Task: estimate the rev-vdW-DF2 result for atomic Cl adsorbed on bare TiN(111), ending in Ti (coverage 1.08 per nm²) (remark: the same calculation in r2SCAN+rVV10 missed its lab check).
Answer: adsorption energy (negative if bound) -5.36 eV and adsorption energy (against half a free Cl2 molecule) -3.94 eV

Task: estimate the r2SCAN+rVV10 + harmonic transition-state theory on rescaled r2SCAN geometries and vibrations result for I(i) migration in Ir in Fm-3m, no. 225 (on the way I takes a site of Ir and pushes that atom out, under 1 bar of I2, as if the solution stayed dilute and no compound formed) (remark: not checked against measurements; the small cell strains the interstitial, raising its energy; the small cell strains the saddle, raising its energy).
Answer: log10 of the permeability in atoms/(m s) (100 °C) -178.5, log10 of the permeability in atoms/(m s) (400 °C) -91.2 and log10 of the permeability in atoms/(m s) (800 °C) -50.6

Task: estimate the DD-PBE0 + transition-state theory with r2SCAN prefactors result for interstitial H in amorphous Ga-Zn oxide (Ga:Zn = 1:1) (162-atom sample no. 7) (remark: a learned potential made the glass; the activation energy is too high, to judge by measurements).
Answer: log10 of the defect's diffusivity in cm²/s (charge +1, at 100 °C) -19.2, log10 of the defect's diffusivity in cm²/s (charge +1, at 200 °C) -15.4, log10 of the defect's diffusivity in cm²/s (charge +1, at 300 °C) -12.9 and log10 of the defect's diffusivity in cm²/s (charge +1, at 400 °C) -11.2

Q: What does HSE give for H on O's site in HfZrO4 in P-1 (an ordered alloy, on the 2i site with 1 Hf + 2 Zr + 1 O neighbours at a mean 2.20 Å) (remark: the carriers may be the host's own; a charge may not be stable; this method missed its lab check on levels)?
A: The zero phonon line (hole capture at charge 0) is 5.12 eV, the relaxation energy (hole capture at charge 0) is 0.78 eV, the mean phonon energy (hole capture at charge 0) is 77 meV, the lower bound on the Huang Rhys factor (hole capture at charge 0) is 10.1, the classical barrier to nonradiative capture (hole capture at charge 0) is 6.05 eV and the emission peak if radiative (hole capture at charge 0) is 4.34 eV.

Q: What does r2SCAN + defect scattering theory give for off-center Cl on Ta's site in Si2Ta in P6222, no. 180 (remark: not checked against measurements)?
A: The residual resistivity in the dilute limit (averaged over directions) is 65.6 μΩ cm per at.%, the residual resistivity in the dilute limit (along a) is 81.2 μΩ cm per at.% and the residual resistivity in the dilute limit (along c) is 34.4 μΩ cm per at.%.

Q: What does ωB97M-V//r2SCAN+rVV10 give for MeOH adsorbed on amorphous Si2N2O with 1.7 NH2, 3.4 OH and 3.4 NH per nm² (coverage 0.85 per nm², intact) (remark: not checked against measurements; one small patch, and a learned potential made the glass; the surface is metastable, as it has a lower form)?
A: The adsorption energy (negative if bound) is -0.88 eV.

Task: estimate the binary-encounter-Bethe (BEB) theory on Hartree-Fock orbitals with an ωB97M-V threshold result for gaseous SnF2Br (name: bromodifluorotin) (remark: not checked against measurements).
Answer: total electron-impact ionization cross section at 12 eV 0.131 Å², total electron-impact ionization cross section at 15 eV 0.931 Å², total electron-impact ionization cross section at 20 eV 2.66 Å², total electron-impact ionization cross section at 30 eV 5.41 Å², total electron-impact ionization cross section at 50 eV 7.74 Å² and total electron-impact ionization cross section at 70 eV 8.36 Å²

Q: What does ωB97X-D3(BJ) give for gaseous PH(OMe)⁻ (singlet, anion of: hydrido(methoxo)phosphorus)?
A: The zero-point energy is 1.331 eV, the lowest harmonic wavenumber is 188 cm-1 and the highest harmonic wavenumber is 3019 cm-1.

Q: What does optB88-vdW//rev-vdW-DF2 give for HiPr-amd adsorbed on Al-terminated θ-CuAl2(001) (HiPr-amd: N,N'-diisopropylacetamidine) (remark: the same calculation in rev-vdW-DF2 missed its lab check on binding energies)?
A: The harmonic free energy of adsorption at 10 Pa (200 °C) is -0.36 eV, the harmonic free energy of adsorption at 10 Pa (300 °C) is -0.02 eV and the harmonic free energy of adsorption at 10 Pa (400 °C) is 0.32 eV.

Task: estimate the HSE06 (partly with r2SCAN force constants) + T-matrix and Boltzmann transport result for Ga replacing B (Ga(B)) in zinc blende BP in F-43m, no. 216 (neutral, 1e20 defects/cm³) (remark: the same calculation in r2SCAN missed its lab check).
Answer: reduction of the lattice thermal conductivity at 300 K 66 % and added thermal resistivity at 300 K 3.7 m K/kW

Task: estimate the transition-state theory on RPBE with r2SCAN+rVV10's prefactor result for a lone copper adatom on Cu(110) (remark: the same calculation in r2SCAN+rVV10 missed its lab check on barriers; the prefactor is assumed, and may be tenfold off).
Answer: rate per path of exchange with a surface atom (25 °C) 9.9e+06 s⁻¹, rate per path of exchange with a surface atom (100 °C) 1.2e+08 s⁻¹, rate per path of exchange with a surface atom (250 °C) 2.1e+09 s⁻¹ and rate per path of exchange with a surface atom (400 °C) 1e+10 s⁻¹

Task: estimate the RPBE on r2SCAN geometries result for vacancy-assisted Ag migration in CW2 in P-31m, no. 162 (on W's site, paired with a vacancy of W) (remark: the same calculation in r2SCAN missed its lab check).
Answer: activation energy of diffusion at a fixed vacancy concentration 2.86 eV

Q: What does HSE06 ΔSCF on r2SCAN+rVV10 geometries give for a surface O atom (bonded to 3 Zn, and to Si of the adsorbate; 0.2 Å above the adsorbate-free surface's top heavy atom) beside the adsorbed product of the step SiMe3(NMe2) → SiMe3* + NMe2* on bare (10-10) facet of hexagonal wurtzite ZnO (coverage 0.75 per nm²) (remark: its lab check passed, but had no case like this; the product may have lower forms)?
A: The core-level O 1s binding energy (from the vacuum level of the adsorbate-free surface, calibrated to one measured line) is 536.51 eV and the core-level O 1s binding-energy shift (relative to the substrate's own line) is 1.14 eV.

Task: estimate the r2SCAN+rVV10 result for the reaction HBr(g) → Br(surface) + 1/2 H2(g) on NiAl (110) surface, bare before adsorption, with 17.3 × 10¹⁴ Br atoms/cm² adsorbed (0.92 nm² cell) (remark: this method missed its lab check; a rebuilt layer, which a real surface needn't reach).
Answer: mean reaction energy (from zero up to this coverage) -0.90 eV

Q: What does PBEsol on HSE06 geometries give for the model's 3 Al atoms bonded to three N and one O in the Al0.25Ga0.75N in a stack of polar-oriented Al0.25Ga0.75N with SiO2 overlayers (remark: atoms' shifts narrowly missed their lab check; one small model of the interface; the frozen core made Al's shifts 12% off in test molecules)?
A: The mean initial-state Al 2p binding-energy shift (relative to the mean line inside the Al0.25Ga0.75N) is -0.01 eV, the lowest initial-state Al 2p binding-energy shift (relative to the mean line inside the Al0.25Ga0.75N) is -0.57 eV and the highest initial-state Al 2p binding-energy shift (relative to the mean line inside the Al0.25Ga0.75N) is 0.80 eV.

Q: What does GGA-PBEsol give for the band of the Si-Cl stretch of Cl bonded to Si (mixed with the motion of the slab's own bonds; the lower in wavenumber of 2 such; 7 modes per cell) on Cl/Si(100)-(2×1) at 1 ML coverage (one Cl on each dimerized Si) (1.2 nm² cell)?
A: The mean length of the stretching bonds is 2.062 Å.

Task: estimate the r2SCAN + spin-orbit coupling + Boltzmann transport with a constant mean free path result for Ni2In3 in P-3m1 (r2SCAN structure) (remark: the same calculation in r2SCAN missed its lab check).
Answer: apparent carrier density from the size of the mean Hall coefficient at 295 K 2.81 ×10²² cm⁻³ and Hall mobility at 295 K per nm of mean free path 1.52 cm²/(V s)

Q: What does r2SCAN+rVV10 give for the Sc adatom defect in free-standing monolayer h-BN (remark: not checked against measurements)?
A: The binding energy of the free neutral atom to the sheet (positive if bound) is 0.65 eV.

Task: estimate the r2SCAN+rVV10 result for a Ru atom (bonded to 7 C) of intact adsorbed tricarbonyl(1,3-cyclohexadiene)ruthenium on hydroxylated monoclinic HfO2(-111) surface (2.3 terminal OH/nm², 2.3 bridging OH/nm²) (coverage 0.76 per nm²).
Answer: shortest bond length Ru-C 1.89 Å, longest bond length Ru-C 2.23 Å and height above the adsorbate-free surface's top heavy atom 2.5 Å

Q: What does r²SCAN give for an O atom (bonded to 3 In and 1 Zn; 3.17 Å from the defect) at an O vacancy holding two H (charge +2; as one H on metal and a hydroxyl; the missing O was bonded to 3 In and 1 Zn; nearest metals In at 2.0 Å, In at 2.5 Å, In at 2.6 Å, Zn at 2.6 Å and In at 3.6 Å) in a-In–Ga–Zn–O with cation ratio In:Ga:Zn = 5:1:3 (remark: not checked against measurements; a learned potential made the glass; without the cell's charged background, about 0.2 eV higher per unit of positive charge; with the core hole its sign may differ)?
A: The initial-state O 1s binding-energy shift (relative to its element's mean in the defect-free film) is 0.13 eV and the initial-state O 1s binding-energy shift (relative to the same atom without the defect) is 0.25 eV.

Task: estimate the a collision-limit estimate on ωB97M-V//PBE0-D3(BJ) result for the gas-phase reaction SbMe2Ph → SbMe2 + Ph (remark: not checked against measurements).
Answer: log10 of an upper bound on the high-pressure rate constant in s⁻¹ (200 °C) -12.9, log10 of an upper bound on the high-pressure rate constant in s⁻¹ (300 °C) -7.3 and log10 of an upper bound on the high-pressure rate constant in s⁻¹ (400 °C) -3.4

Q: What does r2SCAN on HSE06 geometries give for Cu replacing Al (Cu(Al)) in α-Al2O3 in R-3c, no. 167 (charge +1, spin 1/2, about C1 symmetry, nucleus: O with 3 Al at 1.85 to 1.97 Å and 1 Cu at 1.94 Å, 1.94 Å from the atom with the most spin)?
A: The quadrupole coupling eQVzz/h of ¹⁷O is -5.04 MHz and the net spin on the atom (in its Voronoi cell) is 0.151 electrons.

Q: What does PBE0-D3(BJ)//ωB97X-D3(BJ) give for the gas-phase electron-impact dissociative ionization SnHF + e⁻ → H⁺ + SnF + 2e⁻ (remark: not checked against measurements)?
A: The thermochemical threshold energy at 0 K is 16.09 eV.

Q: What does scalar-relativistic ωB97M-V give for an isolated pair of neutral Cl and Zr atoms (lowest electronic state found, spin-unrestricted) (remark: unlike r2SCAN's)?
A: The net number of unpaired spins (0.3 Å apart) is 1, the net number of unpaired spins (1 Å apart) is 1, the net number of unpaired spins (1.1 Å apart) is 3, the net number of unpaired spins (1.3 Å apart) is 1 and the net number of unpaired spins (2 Å apart) is 1.

Q: What does LAK on r2SCAN geometries give for an In atom (bonded to 6 O; 3.93 Å from the defect) at interstitial H (charge +1; as a hydroxyl; nearest metals Ga at 2.3 Å, Ga at 2.4 Å, In at 2.6 Å, Ga at 3.0 Å and Ga at 3.0 Å) in amorphous InGaZnO4 cooled from the melt at 3 K/ps (remark: such values missed their lab check, which had only other elements; a learned potential made the glass)?
A: The quadrupole coupling C_Q of ¹¹⁵In is -250 MHz.

Q: What does transition-state theory on r2SCAN+rVV10 give for the reaction Si-CH3 + H2O → Si-OH + CH4 of one molecule with one Si-CH3 bond in porous organosilicate glass (SiCOH) with two methyl groups to three Si (modelled as Si27C18O45H54) (at one 1.84 Å bond picked for a low transition state, with the attacked Si bonded to 3 O and 1 C, and the leaving C to 3 H and 1 Si at angles of 110°, 111° and 111° to the bond) (remark: not checked against measurements; the glass is a bond-switching model; may be several orders of magnitude too high; no tunnelling or back reaction)?
A: The log10 of the rate constant in s⁻¹ (once the molecule is beside the bond, 25 °C) is -19.1.

Q: What does r2SCAN+rVV10//rev-vdW-DF2 give for the reaction Ti(CH3)2Cp2* → Ti(CH3)Cp2* + CH3* on Si-terminated C54-TiSi2(111) precovered with 8.8 Si per nm² (1.82 nm² cell) (remark: the same calculation in rev-vdW-DF2 missed its lab check on clean surfaces' barriers; a pose with a barely broken bond is lower; an adsorbed state may be short-lived; the search may have missed a lower arrangement of the layer; the top lies below the separated reactants or products)?
A: The activation barrier from the adsorbed reactant is -0.03 eV.

Task: estimate the LAK on r2SCAN geometries result for an In atom (bonded to 6 O; to 5 O without the defect; 2.89 Å from the defect) at interstitial H (charge -1; as a hydroxyl; nearest metals Zn at 2.3 Å, Ga at 2.4 Å, Ga at 2.4 Å, In at 2.8 Å and In at 2.9 Å) in a-In–Ga–Zn–O with cation ratio In:Ga:Zn = 2:2:1 (remark: such values missed their lab check, which had only other elements; a learned potential made the glass; it may ionize in a larger cell; metals trap two of the electrons, and in HSE06 such forms are almost never as stable as charge +1).
Answer: quadrupole coupling C_Q of ¹¹⁵In -203 MHz

Task: estimate the RPBE//rev-vdW-DF2 result for O2* → 2 O* on C2H5-precovered Ru(0001) (5.9 C2H5/nm²) (1.02 nm² cell) (remark: any barrier to entering the layer is left out; no saddle was found on the path).
Answer: energy of the proposed path's top relative to the gas-phase reactant -0.87 eV

Q: What does one-shot HSE06 on r2SCAN+rVV10 orbitals and geometries give for a free-standing (101) film of 6 cation layers cut from rutile (P42/mnm) TiO2 (2×1 cell, with 2 NH3 taken up on each face per 50 Å² cell) (remark: not checked against measurements; sensitive to the arrangement of H; one-shot gaps come out too wide in this compound; the k-mesh can miss a band edge)?
A: The electron affinity (mean of both faces) is 1.40 eV and the theoretical band gap (counting any surface states) is 4.04 eV.

Q: What does HSE give for interstitial Pd in B-Ta2O5 in C2/c (remark: a lower state may be missing; this method missed its lab check on levels)?
A: The emission width at 300 K (hole capture at charge +1) is 0.73 eV.

Q: What does ωB97M-V/C-PCM//B3LYP-D4 give for Si-H bond cleavage in SiH2(SiH3)-H (Si cluster model) by aqueous HF (3 further explicit waters, etchant at 1 mol/L, direct path with no adduct) (remark: this method missed its lab check)?
A: The Gibbs energy barrier at 25 °C (largest rise from the reactants or any minimum reached first) is 96.3 kJ/mol and the log10 of the Eyring rate per bond in s⁻¹ (25 °C, 1 mol/L of etchant) is -4.1.